HfS9SeSn4 [Cm] by DFT (LDA) (remark: doubtful: it includes the strain energy of another functional's geometry) => energy of formation -0.75 eV per atom